Computed values

According to r²SCAN+rVV10, pseudomorphic Ti/θ-TaN(0001) with a clean, Ta-terminated substrate (2-ML overlayer) (remark: the slab's magnetism may be an artefact) has a work function of 4.23 eV, a shortest distance from the first layer to substrate Ta of 2.86 Å, a magnitude of the top layer's Hirshfeld spin moment per atom of 1.19 μB and a top layer's d-band centre relative to the Fermi level of 1.29 eV.
At the rev-vdW-DF2 level, an adlayer of tmm on Ru(10-11) (0.93 nm² cell, tmm: trimethylenemethane) shows a work function (4.3 per nm²) of 4.08 eV and a mean Bader charge per adsorbate (4.3 per nm²) of -0.54 e.
At the RPBE//r²SCAN+rVV10 level, Mo(110) slab, initially bare, with S surface coverage of 4.8 atoms per square nanometre (A = 0.84 nm² per surface cell) (remark: r2SCAN+rVV10 missed its lab check on level shifts) shows a work function of 4.87 eV and a change in work function from the unmodified surface of 0.49 eV.
At the rev-vdW-DF2 level, the (111) facet of Al3Sc, Al/Sc-terminated, with adsorbed N(CH3)2 (lateral cell area: 1.16 nm²) shows a work function (0.9 per nm²) of 4.00 eV, a mean Bader charge per adsorbate (0.9 per nm²) of -0.85 e, a work function (1.7 per nm²) of 3.70 eV, a mean Bader charge per adsorbate (1.7 per nm²) of -0.87 e, a work function (2.6 per nm²) of 3.44 eV and a mean Bader charge per adsorbate (2.6 per nm²) of -0.88 e.